CH$_{3}$O adsorbed on the Rh(211) surface with 1.7 preadsorbed EtCp ligands per nm², A = 1.78 nm² / rev-vdW-DF2 (remark: this method missed its lab check on clean surfaces; the clean surface's cell may differ in width) / change in E$_{ads}$ with respect to the pristine surface (positive = less strongly bound): 0.01 eV
SiH3SiHSiH3 adsorbed on Ni-terminated δ-Ni2Si(100) (axes b < a < c) precovered with 13.4 Si per nm², 1.05 nm² cell / rev-vdW-DF2 (remark: this method missed its lab check on clean surfaces; the surface itself rearranges; a bond is so stretched that an adsorbate may be little more than its pieces; an adsorbed state may be short-lived; the clean surface was searched harder than the layer) / change in E$_{ads}$ with respect to the pristine surface (positive = less strongly bound): 2.64 eV
Ir(C$_{2}$H$_{4}$)$_{2}$(acac) on Ir(211) with 7.7 NH nm⁻² preadsorbed, 1.82 nm² cell, acac: acetylacetonate / RPBE//rev-vdW-DF2 (remark: the same calculation in rev-vdW-DF2 missed its lab check on clean surfaces; it may split as it lands; it binds differently on the clean surface) / change in E$_{ads}$ with respect to the pristine surface (positive = less strongly bound): 0.94 eV
SiHI$_{2}$ at Si-terminated WSi$_{2}$(112) (tetragonal polymorph) precovered by 6.4 CH per nm², A = 1.24 nm² / optB88-vdW//rev-vdW-DF2 (remark: the same calculation in rev-vdW-DF2 missed its lab check on clean surfaces; the surface itself rearranges; the layer rearranges into a higher form than its reference, and a lower one may exist; an adsorbed state may be short-lived) / change in E$_{ads}$ with respect to the pristine surface (positive = less strongly bound): 0.19 eV
CH3CH2O adsorbed on Ru(0001) precovered with 0.6 cymene per nm², 1.59 nm² cell, cymene: p-cymene / r2SCAN+rVV10//rev-vdW-DF2 (remark: the same calculation in rev-vdW-DF2 missed its lab check on clean surfaces; the clean surface's cell may differ in width) / change in E$_{ads}$ with respect to the pristine surface (positive = less strongly bound): 0.09 eV
Al(C$_{2}$H$_{5}$)$_{3}$ coadsorbed with a pre-existing acetylacetonate adlayer (2.4 acac per nm²) on an Al/Ni-terminated NiAl(110) slab, 1.64 nm² cell, acac: acetylacetonate / optB88-vdW//rev-vdW-DF2 (remark: the same calculation in rev-vdW-DF2 missed its lab check on clean surfaces; the clean surface's cell may differ in width; it binds differently on the clean surface) / change in E$_{ads}$ with respect to the pristine surface (positive = less strongly bound): 0.50 eV
adsorbed Al(CH$_{3}$)$_{2}$Cl on the aluminum-terminated (110) surface of Al$_{3}$Ta already bearing 8.6 CH$_{3}$ per square nanometer, A = 1.4 nm² / RPBE//rev-vdW-DF2 (remark: the same calculation in rev-vdW-DF2 missed its lab check on clean surfaces; the layer has a lower arrangement that the search missed; it binds differently on the clean surface) / change in E$_{ads}$ with respect to the pristine surface (positive = less strongly bound): 0.76 eV
N$_{2}$H$_{4}$ on C$_{6}$H$_{6}$/Mo(110) at a precoverage of 1.7 C$_{6}$H$_{6}$/nm², A = 1.75 nm² / rev-vdW-DF2 (remark: this method missed its lab check on clean surfaces; the clean surface's cell may differ in width) / change in E$_{ads}$ with respect to the pristine surface (positive = less strongly bound): 0.35 eV
SiH$_{2}$Cl$_{2}$ on the Si-terminated (110) surface of Mo$_{3}$Si precovered with 8.9 Cl/nm², A = 1.35 nm² / optB88-vdW//rev-vdW-DF2 (remark: the same calculation in rev-vdW-DF2 missed its lab check on clean surfaces; it may split as it lands; an adsorbed state may be short-lived; it binds differently on the clean surface) / change in E$_{ads}$ with respect to the pristine surface (positive = less strongly bound): 1.08 eV
Sc(N(CH3)2)3 adsorbed on Al/Sc-terminated Al3Sc(111) precovered with 3.4 CH3CH(CH2)CH3 per nm², A = 2.03 nm² / RPBE//rev-vdW-DF2 (remark: the same calculation in rev-vdW-DF2 missed its lab check on clean surfaces; it binds differently on the clean surface) / change in E$_{ads}$ with respect to the pristine surface (positive = less strongly bound): 1.05 eV
dmap adsorbed on Ni/Si-terminated NiSi(111) precovered with 13.0 Si per nm², 1.54 nm² cell, dmap: 1-dimethylamino-2-propoxide / rev-vdW-DF2 (remark: this method missed its lab check on clean surfaces; the search may have missed a lower arrangement of the layer; the clean surface's cell may differ in width) / change in E$_{ads}$ with respect to the pristine surface (positive = less strongly bound): 0.42 eV
SiH2I2 adsorbed on Si-terminated IrSi(011) (axes b < a < c) precovered with 8.3 I per nm², 1.57 nm² cell / r2SCAN+rVV10//rev-vdW-DF2 (remark: the same calculation in rev-vdW-DF2 missed its lab check on clean surfaces; an adsorbed state may be short-lived; it may split as it lands; it binds differently on the clean surface) / change in E$_{ads}$ with respect to the pristine surface (positive = less strongly bound): 0.24 eV
Co(CH$_{2}$CHCH$_{2}$)(CO)$_{3}$(ads) on (Co,Si)-terminated CoSi(100) (Si precoverage = 14.1 atoms/nm²), A = 1.56 nm² / rev-vdW-DF2 (remark: this method missed its lab check on clean surfaces; the surface itself rearranges; an adsorbed state may be short-lived) / change in E$_{ads}$ with respect to the pristine surface (positive = less strongly bound): 1.08 eV
Cu(hfac)(cod) adsorbed on Al-terminated θ-CuAl2(001) precovered with 15.9 Al per nm², 1.83 nm² cell, cod: 1,5-cyclooctadiene, hfac: hexafluoroacetylacetonate / optB88-vdW//rev-vdW-DF2 (remark: the same calculation in rev-vdW-DF2 missed its lab check on clean surfaces; the surface itself rearranges; a bond is so stretched that an adsorbate may be little more than its pieces; an adsorbed state may be short-lived; it may split as it lands; the clean surface was searched harder than the layer) / change in E$_{ads}$ with respect to the pristine surface (positive = less strongly bound): 0.17 eV